DFT results

TaSi2 (space group P6222), Mo migration by the vacancy mechanism, on Ta's site, paired with a vacancy of Ta; r²SCAN; Bader charge of Mo (in the lowest state): 0.24 e; magnetic moment of Mo (in the lowest state): 0.0 μB; relaxation volume (in the lowest state): -7.8 Å³; shortest Mo-Si distance (in the lowest state): 2.56 Å; shortest Mo-Ta distance (in the lowest state): 3.22 Å
clean Mo(110), surface Mo atom (bonded to 10 Mo, and to Cl of the adsorbate; level with the adsorbate-free surface's top heavy atom; one of 5 alike) beside the adsorbed product of the step SiCl4 → SiCl3* + Cl*, θ = 0.89 nm⁻²; r2SCAN on r2SCAN+rVV10 geometries (remark: the product may have lower forms); Bader charge of Mo (ground state): 0.12 e; Bader charge of Mo (with the core hole, counting its charge): -0.30 e; range of the initial-state Mo 3d5/2 shifts over the like atoms (highest less lowest): 0.08 eV
OH-terminated m-HfO2(-111) (terminal OH: 2.3 nm⁻², bridging OH: 2.3 nm⁻²), Mo atom (bonded to O and 4 Cl, and to O of the surface) of intact adsorbed MoOCl4, θ = 0.76 nm⁻²; r2SCAN on r2SCAN+rVV10 geometries (remark: partly dissociated, with a bond stretched by over 18%; a bond of the surface opens); Bader charge of Mo (ground state): 2.51 e
clean AlN(10-10), Mo atom (in ClMoO2; bonded to 2 O and Cl, and to 2 N of the surface) of reacted MoO2Cl2 (split into ClMoO2 (on Al and N) and Cl (on Al)), θ = 1.08 nm⁻²; r2SCAN on r2SCAN+rVV10 geometries (remark: other products may be lower); Bader charge of Mo (ground state): 2.45 e
interstitial Mo in amorphous TiO2, defect charge +6, ensemble average over cells; r²SCAN (remark: a learned potential made the glass); Bader charge of Mo (at the start of migration): 2.83 e; net spin moment (at the start of migration): 0 μB; distance from Mo to its nearest atom (at the start of migration): 1.71 Å; strain energy of the glass (at the start of migration): 12.71 eV
Mo_Ti in a-TiN, averaged over the different sites; r²SCAN (remark: a learned potential made the glass); Bader charge of Mo: 1.12 e; Bader volume of Mo: 14.9 Å³; magnetic moment of Mo: 0.0 μB; distance from Mo to its nearest atom: 2.02 Å
one Mo atom on suspended single-layer 1H-MoTe2 with one O substituting for Te on the upper side, initial adsorption site, atom arriving from below; r2SCAN+rVV10; Bader charge of Mo: 0.33 e; Hirshfeld moment of Mo: 4.81 μB; net spin moment: 6 μB; shortest Mo-Te distance: 2.94 Å
an extra Mo atom in phosphosilicate glass with one P to eight Si, charge +1, mean over cells; r²SCAN (remark: the glass is a bond-switching model); Bader charge of Mo (at the start of migration): 1.64 e; net spin moment (at the start of migration): 3 μB; distance from Mo to its nearest atom (at the start of migration): 1.91 Å; strain energy of the glass (at the start of migration): 6.12 eV
clean W(110), Mo atom (in Cl2MoO; bonded to O and 2 Cl, and to 2 W of the surface) of the adsorbed product of the step MoO2Cl2 → MoOCl2* + O*, θ = 0.88 nm⁻²; r2SCAN on r2SCAN+rVV10 geometries (remark: the product may have lower forms); Bader charge of Mo (ground state): 0.89 e; Bader charge of Mo (with the core hole, counting its charge): 0.52 e; adsorbate's gain of Bader electrons with the core hole (which overstates the charge transfer): 1.25
bare Ru(0001), Mo atom (in C12H10Mo; bonded to 10 C, and to 2 Ru of the surface) of reacted Mo(C6H6)2 (split into C12H10Mo (on Ru) and 2 × H (on Ru)), coverage 0.99 per nm²; r2SCAN on r2SCAN+rVV10 geometries (remark: other products may be lower); Bader charge of Mo (ground state): 1.15 e; Bader charge of Mo (with the core hole, counting its charge): 0.77 e; adsorbate's gain of Bader electrons with the core hole (which overstates the charge transfer): 1.03
interstitial Mo in amorphous Zr2Al2O7, defect charge +3, ensemble average over cells; r²SCAN (remark: a learned potential made the glass); Bader charge of Mo (at the start of migration): 1.95 e; net spin moment (at the start of migration): 3 μB; distance from Mo to its nearest atom (at the start of migration): 2.02 Å; strain energy of the glass (at the start of migration): 6.21 eV
(101) face of alpha-cristobalite SiO2 carrying 4.9 hydroxyls per square nanometre as single silanols, Mo atom (in ClMoO2; bonded to 2 O and Cl, and to O of the surface) of the adsorbed product of the step O-SiMe3* + MoO2Cl2 → O-MoO2Cl* + SiMe3Cl (earlier: SiMe3(NMe2) binds at O-H and loses NMe2 as HNMe2), θ = 0.61 nm⁻²; r2SCAN on r2SCAN+rVV10 geometries (remark: the product may have lower forms); Bader charge of Mo (ground state): 2.59 e